Computed values

a single F adatom on Cu(100) by transition-state theory on PBEsol with r²SCAN+rVV10's prefactor (remark: the same calculation in r2SCAN+rVV10 missed its lab check on barriers; only a scale, as the barrier is under 3 kT) → hopping rate per path in the easiest direction at 25 °C 5.5e+11 s⁻¹, hopping rate per path in the easiest direction at 100 °C 7.3e+11 s⁻¹, hopping rate per path in the easiest direction at 250 °C 1e+12 s⁻¹, hopping rate per path in the easiest direction at 400 °C 1.2e+12 s⁻¹